Within rev-vdW-DF2, a (100) slab of strontium gold nitride Sr4Au2N (space group I4/mmm, #139) (7.6 Å film) is found to have a work function of 2.63 eV.
The point defect Se_Te^{0} (site 2 of 5) in Be2Zn4SeTe5 (space group Cm, #8) (36-atom cell, from the pure elements) was studied in GGA-PBEsol, where its formation energy equals -0.63 eV.
Sc2Se3 (space group C2/m) was studied in r²SCAN-L, where its calculated widest gap near the Fermi level equals 0.857 eV and its calculated gap between filled and empty levels equals 0.857 eV. As measured, Sc2Se3 (Fddd) has a band gap of 2.13 eV.
Within LDA, a (010) slab of barium scandium gold selenide BaScAuSe3 (space group P21/m, #11) (4.1 Å film) is found to have a calculated smallest direct gap of 1.659 eV.
the lead cadmium iodide PbCdI4 (space group C2/m, #12) was studied in rVV10, where its bulk modulus equals 18 GPa.
The point defect Mg_In in cesium rubidium indium iodide Cs2RbInI4 (space group P2/m, #10) (1 in 4) was studied in HSE, where its lattice constant a equals 9.167 Å, its lattice constant b equals 5.303 Å, its lattice constant c equals 9.206 Å, its mean distance from the doped site to its 6 nearest neighbours equals 3.484 Å and its change in volume per atom equals -1.046 %.
A (010) slab of intermetallic AuCuNi3Sn2 (space group Cm, #8) (7.8 Å film) was studied in HSE, where its work function equals 4.62 eV.
Within PBEsol+DMFT, the manganese iron nitride MnFe3N4 (space group I-42m, #121) is found to have a largest lasting moment of a d shell in the paramagnet of 0.898 μB and a largest instantaneous moment of a d shell of 2.131 μB.
Cd substituting for Ag in Y2RuAgC (space group P4/mmm) (1 in 6) was studied in PET-MAD-S 1.6 (machine-learned potential), where its substitution energy equals -0.40 eV.
The point defect Sb_S (site 4 of 7) in NbW3S7Se (space group Cm, #8) (1 in 14) was studied in r²SCAN+D3(BJ), where its substitution energy equals 2.73 eV.
Within GGA-PBEsol, intermetallic Ta2W3 (space group P4/mmm, #123) is found to have an elastic constant C33 of 450.0 GPa, an elastic constant C44 of 101.3 GPa, a Poisson's ratio (Hill average) of 0.328, a longitudinal speed of sound in a polycrystal of 4.751 km/s, a transverse speed of sound in a polycrystal of 2.402 km/s and an elastic Debye temperature of 315.9 K. In the lab, Ta0.40W0.60 (alloy, A2 (bcc), Im-3m) shows a Debye temperature of 317 K (calorimetric, low-temperature limit).
A neutral H interstitial in In2Al3P4Sb (space group Cm) (30-atom cell, from the pure elements) was studied in GGA-PBEsol, where its formation energy equals 1.65 eV.